crystal, symmetry, case, method, result, experiment
HfMoO8W, "P3m1, no. 156", -, LDA, volume 15.4 Å³ per atom, -
tetragonal rutile O2Sn, -, "biaxial ε∥ = +3%, (100) plane", HSE06, "computed smallest direct gap 2.555 eV; energy relative to the unstrained cell 19.74 meV/atom; mean in-plane stress, positive in tension 8.643 GPa", O2Sn (P42/mnm): band gap = 3.5 eV (n-type electrode)